Simulation summary

α-cristobalite SiO2(101) with 4.9 × 10¹⁴ NH2 cm⁻², etch step (*O)SiF3 + HCl(g) → *OH + SiClF3(g) (HCl breaking the last Si-O back bond; once the site has reacted with 2 HF), computational cell spanning 1.63 nm² in the surface plane
functional: r²SCAN+rVV10
remark: not checked against measurements; a proton is already shared or passed in the adsorbed state; the surface is metastable, as it has a lower form
energy of adsorption before reaction (negative = favourable): -0.94 eV

hydroxylated α-Al2O3(0001), with 15.3 bridging OH per nm², reaction O-SiH3* + H2O → O-SiH2(OH)* + H2 (co-reactant's ligand exchange; following O-H* + SiH3(NiPr2) → O-SiH3* + HNiPr2; the grafted Si is bonded to one O of the surface), 1.37 nm² cell
functional: r²SCAN+rVV10
remark: not checked against measurements
pre-reaction adsorption energy (negative = energetically favorable): -0.68 eV
reaction energy with reactants and products at infinite separation: -1.22 eV
net energy change for adsorption plus surface reaction, starting from separated reactants and excluding product desorption: -1.30 eV
desorption energy of the gas-phase product: 0.08 eV